Calculated properties

compound  symmetry  system  method  remark  result
intermediate of the gas-phase silylation Pt(acac)2 + SiH2Cl2 → Pt(SiHCl2)(acac) + Hacac  -  singlet, whose only reacting bonds are the old Pt-O and the new Pt-Si; Hacac: acetylacetone (enol), acac: acetylacetonate  PW6B95-D3(BJ)//ωB97X-D3(BJ)  not checked against measurements  relative enthalpy at 298 K (vs. separated reactants) -46.6 kJ/mol
bare Ir(111)  -  ordered monolayer of the amine C18H39N (R-NH2 → RNH2*, R = octadecyl), 5.24 molecules per nm², 1 per cell  rev-vdW-DF2  not checked against measurements  φ (uncoated substrate) 5.79 eV
amorphous Al2O3 on amorphous InGaZn4O7  -  added W atom (bonded to 6 O at 1.77 to 2.12 Å; 2.7 Å into the amorphous InGaZn4O7 from the interface) at W on Zn's site with added H (charge +5; 1.9 Å into the amorphous InGaZn4O7 from the interface) in a stack  PBEsol ΔSCF on HSE06 geometries  atoms' shifts narrowly missed their lab check; one small model of the interface; includes a wider rearrangement of the stack; an unsure alignment  W 4f7/2 core-level binding energy referenced to the a-InGaZn4O7 VBM (calibrated against one experimental line) 33.60 eV
indium zinc oxide (amorphous, 1 In per 2 Zn)  -  Zn atom (bonded to 4 O; 3.52 Å from the defect) at an O vacancy holding one H (charge -1; as H on metal; the missing O was bonded to 2 In and 2 Zn; nearest metals In at 1.9 Å, Zn at 2.1 Å, Zn at 2.1 Å, In at 2.2 Å and Zn at 3.5 Å)  r²SCAN  such values missed their lab check; a learned potential made the glass; it may ionize in a larger cell; metals trap two of the electrons, and in HSE06 such forms are almost never as stable as charge +1; the sign means little, as η is near 1  ⁶⁷Zn NQCC (C_Q) 19.6 MHz; ηQ 0.95
gallium zinc oxide (amorphous, 5 Ga per 1 Zn)  -  Ga atom (bonded to 5 O; 3.45 Å from the defect) at an O vacancy with one H 2.1 Å away (charge -1; as H on metal; the missing O was bonded to 3 Ga; the metals nearest to the vacant site are Ga at 1.5 Å, Ga at 1.7 Å, Ga at 2.5 Å, Ga at 3.5 Å and Zn at 3.5 Å)  r²SCAN  such values missed their lab check; a learned potential made the glass; metals trap two of the electrons  NQCC C_Q for Ga-71 10.7 MHz; ηQ 0.84
gaseous WOF4  -  name: tetrafluorooxotungsten  binary-encounter-Bethe (BEB) theory on G0W0 levels//ωB97X-D3(BJ)  not checked against measurements  electron-impact total ionization cross section (TICS) at 200 eV 9.01 Å²; electron-impact total ionization cross section (TICS) at 500 eV 5.98 Å²; electron-impact total ionization cross section (TICS) at 1000 eV 3.81 Å²
H2(ads) → 2 H(ads) on Si-terminated tetragonal WSi2(112), N precoverage 9.6 nm⁻²  -  in-plane cell area 1.24 nm²  harmonic transition-state theory on RPBE//rev-vdW-DF2  the surface itself rearranges; the layer has a lower arrangement that the search missed; counts from the reactant's rearranged layer; the top may be too high, as its layer is in a higher form than the reactant's; may include a further rebuilding of the surface  log10 kb (s⁻¹ per site, unit coverages) at 300 °C -21.2
the reaction Ni(CH2CHCH2)2* → Ni(CH2CHCH2)* + CH2CHCH2* on Ni-terminated δ-Ni2Si(100) (axes b < a < c) precovered with 5.7 Cl per nm²  -  1.05 nm² cell  harmonic transition-state theory on RPBE//rev-vdW-DF2  the saddle has no imaginary mode on a rigid slab; close to its periodic image, so may depend on the cell's size; may be too fast, as any rise to the separated fragments isn't counted  log₁₀ of the reaction probability per gas-surface collision at 300 °C, without blocking by the layer -18.0
MgZn3Se4  P-43m  Na on Mg's site, an ordered alloy  HSE  not converged with the cell's size; a lower state may be missing; a charge may not be stable; not checked against measurements  photoluminescence linewidth at 300 K for recombination of a conduction-band electron with the defect in charge state 0 0.35 eV
the gas-phase ion-pair formation e⁻ + Fe(CO)3(PF3) → Fe(CO)3⁺ + PF3⁻ + e⁻  -  -  r2SCAN-D4//ωB97X-D3(BJ)  not checked against measurements; a ground state's spin is unsure  thermochemical onset at 0 K 9.54 eV
N vacancy close to the GaN(0001)/Al2SiO5 interface  -  0.8 Å into GaN from interface 2, N-polarity (000-1) face of GaN touching Al2SiO5, 3 bonds to Ga and 1 to Si  HISS  one site in one model; includes a wider rearrangement of the stack; the same calculation in HSE06 missed its lab check  disproportionation energy U_eff for 2 D^q → D^(q+1) + D^(q−1), q = +2 -0.09 eV; disproportionation energy U_eff for 2 D^q → D^(q+1) + D^(q−1), q = +1 2.79 eV; disproportionation energy U_eff for 2 D^q → D^(q+1) + D^(q−1), q = 0 0.24 eV; disproportionation energy U_eff for 2 D^q → D^(q+1) + D^(q−1), q = -1 0.55 eV
substitutional W_Hf defect at the (100) 180° domain wall of Pca2_1 HfO2  -  wall without tetragonal-mode reversal or polar-layer shift, moving with O kept inside its cation tetrahedron, one q = +2 defect per 51 Å² of wall, located at (0, 0, 0) in the non-polar parent cell  r2SCAN+rVV10  not checked against measurements; the fixed cell favours places midway through a step; depends on the cell's width; uncorrected for its images' field, which can attract the wall  domain-wall step barrier through the defect, easier direction 0.597 eV; activation energy of the single wall step that crosses the defect, taken in the harder direction 0.604 eV; overall energy barrier for the domain wall to pass the defect, easier direction 0.597 eV; overall barrier to wall passage through the defect, higher-barrier direction 0.604 eV
In_Ti substitutional defect in amorphous Ti42C17N41  -  averaged over sites  RPBE on r2SCAN geometries  not checked against measurements; a learned potential made the glass; some hops differ from the host atom's; sites were chosen for an easy hop of the host's atom  E_bind to an adjacent Ti vacancy (> 0 for attraction) 0.47 eV
uncoated RuO2(110) substrate  -  ordered monolayer of the carboxylic acid C5H10O2 (R-COOH → RCOO* + H*, R = butyl, H* on a surface anion)  r2SCAN+rVV10 on rev-vdW-DF2 geometries  not checked against measurements; r2SCAN+rVV10's magnetism here may be an artefact; a small difference, which magnifies errors; at one density or more, without spin, though the layer may be magnetic  reaction energy per additional molecule as coverage goes from 2.55 to 3.40 nm⁻² (negative if favourable) -1.5 eV
wet-etch step cleaving the Si-H bond of SiH(CH3)2-H (cluster model of H-rich SiC or SiCO) with OH⁻ in water  -  3 additional explicit water molecules, 1 M etchant, associative mechanism  ωB97M-V/C-PCM//B3LYP-D4  this method missed its lab check  ΔG‡(25 °C, largest rise from reactants or any earlier minimum) 76.6 kJ/mol; base-10 logarithm of the per-bond Eyring rate in s⁻¹ at 25 °C and an etchant concentration of 1 mol L⁻¹ -0.6
amorphous oxide with a metal composition of In:Ga:Zn = 3:2:1  -  O atom (bonded to 3 In and 1 Ga at 1.79 to 2.59 Å), undefected host, quenched structure no. 4  r²SCAN  such values missed their lab check; a learned potential made the glass  NQCC C_Q for ¹⁷O -3.16 MHz; ηQ 0.77